Computed values

| Crystal | Space group | Case | Method | Remark | Result |
|---|---|---|---|---|---|
| Sc2FeZn4Ge2 | I4/mmm | with the lattice vectors of Sc2FeAl4Ge2 | r²SCAN | - | elastic constant C13 75.51 GPa; elastic constant C33 156.4 GPa; elastic constant C44 51.38 GPa; largest spin moment on one atom 2.557 μB; Poisson's ratio (Hill average) 0.278; longitudinal speed of sound in a polycrystal 5.079 km/s |
| Ti2MnIr2PdAl2 | P-4m2 | - | mBEEF | - | density of states within about 0.2 eV of the Fermi level 0.287 states/eV per atom |
| ZrRhPdCu | Pmmm | - | r²SCAN | - | transverse speed of sound in a polycrystal 2.892 km/s; elastic Debye temperature 389.3 K |
| Pb2ScBiO6 | R-3 | - | HSE12 | - | calculated smallest direct gap 3.207 eV |
| Si2S3Se | P-1 | P-1 chemical order, 50% hetero-pairs | HSE06+D3 | - | calculated band gap 3.67 eV |
| Ba2SrRuS6 | I4/m | - | BEEF-vdW | doubtful: the average over energy may be far from the value at the Fermi level itself, and can even change the other way | density of states within about 0.2 eV of the Fermi level 0.544 states/eV per atom |
| MnFe4Pt3Pd4 | Pmmm | sheared by +4.5% between the [100] and [010] axes | HSE12s | not the ground state | density of states within about 0.4 eV of the Fermi level 0.314 states/eV per atom; spin polarisation near the Fermi level -27.43 %; largest spin moment on one atom 4.397 μB |
| Y2C3 | I-43d | P = 4 GPa | r²SCAN | - | volume 13.6 Å³/atom |